rhombohedral Sn5SSe4(11-20) slab (R-3m), 4.2 Å film | LDA | CBM depth below vacuum: 3.79 eV